DFT results

Formula; Space group; Case; Method; Energy of formation [eV]
MoW₂N₃; R32; neutral point defect V(N), 24-atom simulation cell, with respect to the elemental phases; PBE; -0.17